Simulation summary

crystal; symmetry; system; theory; mean density of states in a window of roughly ±0.4 eV centred on EF [states/eV per atom]
h-TiAl₂; -; Al-site Li (site 1 of 3), 1 in 24; DFT-HSE06; 0.370
monoclinic C1 Ge1 Si1; Cm; neutral vacancy on the C sublattice (site 1 of 2), 36-atom cell; DFT-PBEsol; 0.130
tetragonal Cu1 Ir2 Sc3; P4/mmm; -; r²SCAN+SOC; 0.435
orthorhombic Mo3 Ta5; Pmm2; Mo-site W (next to 2 Mo and 6 Ta), 1 in 12; DFT-HSE06; 0.735
monoclinic Ge7 Si2 Sn3; C2; neutral vacancy on the Sn sublattice (next to 2 Ge and 2 Sn), 36-atom cell; optB88-vdW; 0.154
tetragonal Ge1 Ru4 Si3; P4/mmm; -; DFT-PBEsol; 0.160
L12 TiPd₃; -; -; DFT-HSE06; 0.503
orthorhombic Ir1 O5 W1; Amm2; -; HSEsol; 0.184
rhombohedral C4 Nb1 Ta3; R3̄m; C-site N (site 4 of 5), 4.17% N; v2-sregTM; 0.326
orthorhombic Al3 C4 Nb8 Ru1; Imm2; neutral vacancy on the Nb sublattice (site 2 of 4), 32-atom cell; DFT-r2SCAN; 0.390
PtCu3; Pm-3m; Ta substituting for Cu, 1 in 24; DFT-r2SCAN; 0.306
tetragonal Pd1 Pt2 Y1; P4/mmm; -; DFT-HSE06; 0.449